Computed values

Crystal  System  Functional  Remark  Result
bare GaAs(110)  C atom (in CH3; bonded to 3 H, and to Ga of the surface) of reacted InMe3 (split into C2H6In (on As) and CH3 (on Ga)), coverage 0.74 per nm²  r2SCAN on r2SCAN+rVV10 geometries  other products may be lower  Bader atomic charge q(C) in the electronic ground state -0.38 e; q_Bader(C) with the core hole (hole charge included) -1.22 e; increase in the adsorbate's Bader electron population with the core hole (an overestimate of the charge transfer) 0.39
0.25 ML O(hcp)/Ru(0001)-(2×2)  C atom (bonded to 3 H and Si; one of 2 alike) of intact adsorbed SiMe2(NMe2)2, surface coverage 0.99 nm⁻²  r2SCAN on r2SCAN+rVV10 geometries  -  Bader atomic charge q(C) in the electronic ground state -0.70 e
a-SiO2 (4.1 Si-CH3/nm²)  surface C atom (bonded to 3 H; 1.0 Å below the adsorbate-free surface's top heavy atom) beside reacted OH (bonded to the surface, from which CH3 came loose), surface coverage 0.69 nm⁻²  r2SCAN on r2SCAN+rVV10 geometries  one small patch, and a learned potential made the glass; other products may be lower  Bader atomic charge q(C) in the electronic ground state -0.17 e; C local magnetic moment (spin part, ground state) 0.48 Bohr magnetons
uncovered (110) face of molybdenum  C atom (in C3H9Si; bonded to 3 H and Si, and to Mo of the surface; one of 2 alike) of the adsorbed product of the step SiHMe3 → SiMe3* + H*, surface coverage 0.89 nm⁻²  r2SCAN on r2SCAN+rVV10 geometries  the product may have lower forms  Bader atomic charge q(C) in the electronic ground state -0.69 e; q_Bader(C) with the core hole (hole charge included) -1.39 e; increase in the adsorbate's Bader electron population with the core hole (an overestimate of the charge transfer) 0.57; spread of initial-state C 1s binding-energy shifts over like sites (maximum minus minimum) 0.07 eV
clean RuAl(110) surface  C atom (bonded to H, 2 C and Ru, and to Ru of the surface; one of 2 alike) of intact adsorbed (benzene)(1,3-cyclohexadiene)ruthenium, surface coverage 1.00 nm⁻²  r2SCAN on r2SCAN+rVV10 geometries  partly dissociated, with a bond stretched by over 18%; at best metastable, as a reacted form is lower  Bader atomic charge q(C) in the electronic ground state -0.25 e; q_Bader(C) with the core hole (hole charge included) -1.17 e; increase in the adsorbate's Bader electron population with the core hole (an overestimate of the charge transfer) 0.83
a-Al2O3 with OH coverage of 7.2 nm⁻²  C atom (in C6H19AlN3; bonded to 3 H and N; C-N 1.45 Å; one of 4 alike) of reacted Al(NMe2)3 (turned into C6H19AlN3 (with H from the slab, on Al and O)), surface coverage 0.90 nm⁻²  r2SCAN on r2SCAN+rVV10 geometries  one small patch, and a learned potential made the glass; the surface is metastable, as it has a lower form; other products may be lower  Bader atomic charge q(C) in the electronic ground state 0.42 e; q_Bader(C) with the core hole (hole charge included) -0.76 e; increase in the adsorbate's Bader electron population with the core hole (an overestimate of the charge transfer) 0.09; spread of initial-state C 1s binding-energy shifts over like sites (maximum minus minimum) 0.36 eV
bare Si(100) slab with p(2×2) dimer buckling  C atom (in CH3Zn; bonded to 3 H and Zn) of reacted ZnMe2 (split into CH3Zn (on Si) and CH3 (on Si)), surface coverage 0.85 nm⁻²  r2SCAN on r2SCAN+rVV10 geometries  other products may be lower  Bader atomic charge q(C) in the electronic ground state -0.34 e; q_Bader(C) with the core hole (hole charge included) -1.17 e; increase in the adsorbate's Bader electron population with the core hole (an overestimate of the charge transfer) 0.44
uncovered (111) face of aluminum  C atom (in CH3; bonded to 3 H, and to Al of the surface) of reacted GaMe3 (split into C2H6Ga (on Al) and CH3 (on Al)), surface coverage 0.91 nm⁻²  r2SCAN on r2SCAN+rVV10 geometries  other products may be lower  Bader atomic charge q(C) in the electronic ground state -0.74 e; q_Bader(C) with the core hole (hole charge included) -1.35 e; increase in the adsorbate's Bader electron population with the core hole (an overestimate of the charge transfer) 0.50
hydroxylated (-111) surface of monoclinic HfO2 with 2.3 terminal and 2.3 bridging OH groups per nm²  C atom (in C12H14Hf; bonded to H, 2 C and Hf; one of 8 alike) of the adsorbed product of the step O-H* + O-Hf(MeCp)2(OMe)* → (O)2Hf(MeCp)2* + MeOH (earlier: Hf(MeCp)2Me(OMe) binds at O-H and loses Me as CH4), surface coverage 0.76 nm⁻²  r2SCAN on r2SCAN+rVV10 geometries  the product may have lower forms  Bader atomic charge q(C) in the electronic ground state -0.20 e; q_Bader(C) with the core hole (hole charge included) -1.28 e; increase in the adsorbate's Bader electron population with the core hole (an overestimate of the charge transfer) 0.16; spread of initial-state C 1s binding-energy shifts over like sites (maximum minus minimum) 0.33 eV
uncovered (111) face of iridium  C atom (in C4H13NSi2; bonded to 3 H and Si; one of 4 alike) of reacted SiMe3(NHSiMe3) (split into C4H13NSi2 (on Ir) and 2 × CH3 (on Ir)), surface coverage 0.98 nm⁻²  r2SCAN on r2SCAN+rVV10 geometries  other products may be lower; a charge-transfer final state, so the main line may lie higher  q_Bader(C) with the core hole (hole charge included) -1.35 e; increase in the adsorbate's Bader electron population with the core hole (an overestimate of the charge transfer) 0.81
H-terminated Si0.5Ge0.5(100)-(2×1) (one H per dimer atom)  C atom (in C2H5Zn; bonded to 2 H, C and Zn) of reacted ZnEt2 (split into C2H5Zn (on Ge) and C2H5 (on Si)), surface coverage 0.82 nm⁻²  r2SCAN on r2SCAN+rVV10 geometries  one random arrangement of the alloy; other products may be lower; a charge-transfer final state, so the main line may lie higher  q_Bader(C) with the core hole (hole charge included) -1.15 e; increase in the adsorbate's Bader electron population with the core hole (an overestimate of the charge transfer) 0.42
uncovered (111) face of copper  C atom (bonded to 3 H and C) of intact adsorbed EtSH, surface coverage 1.14 nm⁻²  r2SCAN on r2SCAN+rVV10 geometries  the hole is probably overscreened in this small cell  q_Bader(C) with the core hole (hole charge included) -1.13 e; increase in the adsorbate's Bader electron population with the core hole (an overestimate of the charge transfer) 0.40